At the r2SCAN+rVV10 level, AgTl3Rb4Cl8 [R-3m] shows an average Bader volume of Rb of 28.2 Å³, an average Bader volume of Tl of 32.1 Å³, an average Bader volume of Ag of 22.7 Å³ and an average Bader volume of Cl of 34.4 Å³. According to r2SCAN, AlZnIrCa [Cmc2_1] has an average Bader volume of Ca of 14.3 Å³, an average Bader volume of Ir of 33.2 Å³, an average Bader volume of Zn of 18.8 Å³ and an average Bader volume of Al of 12.4 Å³.